Mg31GaGe16 (I-43m); B3LYP; formation energy: -0.38 eV per atom
Hf2Te (P4/nmm); r2SCAN+rVV10; formation energy: -0.58 eV per atom
zinc blende cadmium(II) selenide (#216), no spin; r²SCAN; formation energy: -0.77 eV per atom; vs lab value: CdSe (α (hexagonal), P63mc): formation enthalpy = -136 kJ/mol (298 K)
AuInTe2 (#121); r2SCAN+rVV10; formation energy: -0.28 eV per atom
Ta3V7Si6 (#189); r²SCAN; formation energy: -0.63 eV per atom
Fe3GaN (R-3m); r²SCAN; formation energy: -0.09 eV per atom
Sc4C5 (#55); r²SCAN; formation energy: -0.55 eV per atom
Fe2Co5Ni5 (#123); r²SCAN; formation energy: -0.07 eV per atom